DFT results

| Formula | Symmetry | Case | Functional | Remark | Engineering shear strain γm corresponding to the stress maximum [%] |
|---|---|---|---|---|---|
| RuAl (ruthenium monoaluminide) | Pm-3m | sheared along [001] on (110), cell otherwise free to relax | DFT (PBEsol) | not checked against measurements; in r2SCAN an instability sets in before the peak | 22.8 |
| Rh | Fm-3m | in shear on (111) along [1-10], other stresses relaxed | DFT (PBEsol) | not checked against measurements | 15.3 |
| Ge (germanium) | Fd-3m | sheared along [100] on (001), cell otherwise free to relax | DFT (PBEsol) | not checked against measurements | 21 |
| C | Fd-3m | in shear on (111) along [-1-12], other stresses relaxed | r2SCAN meta-GGA | not checked against measurements; the crystal gives way abruptly | 27.6 |
| TiSi2 (titanium disilicide) | Fddd | C54-type structure, setting with b < a < c, sheared along [010] on the (001) plane, remaining stresses relaxed to zero | RPBE | not checked against measurements; in r2SCAN an instability sets in before the peak | 24.5 |
| MgO (magnesium monoxide) | Fm-3m | sheared along [1-10] on (111), cell otherwise free to relax | RPBE | not checked against measurements; in r2SCAN an instability sets in before the peak | 24.5 |
| SrTiO3 | Pm-3m | cubic perovskite structure, in shear on (001) along [110], other stresses relaxed | DFT (PBEsol) | not checked against measurements; in r2SCAN the structure is unstable, or nearly so, even before it's strained; earlier instabilities weren't tested | 35 |
| Ti (titanium) | P63/mmc | sheared along [1-100] on (0001), cell otherwise free to relax | RPBE | not checked against measurements; in r2SCAN the structure is unstable, or nearly so, even before it's strained; sensitive to the electronic smearing; earlier instabilities weren't tested | 17.5 |
| Cu | Fm-3m | in shear on (110) along [001], other stresses relaxed | RPBE | not checked against measurements; in r2SCAN an instability sets in before the peak | 26.8 |
| Au (gold) | Fm-3m | sheared along [-1-12] on (111), cell otherwise free to relax | DFT (PBEsol) | not checked against measurements; in r2SCAN an instability sets in before the peak | 17.5 |
| ZrB2 | P6/mmm | AlB2-type structure, in shear on (10-10) along [-12-10], other stresses relaxed | DFT (PBEsol) | not checked against measurements | 20.2 |
| Ga2O3 (gallium sesquioxide) | C2/m | β-Ga2O3 structure, b < c < a, β = 104°, (100)[011] shear, other stress components relaxed | DFT (PBEsol) | not checked against measurements | 22.8 |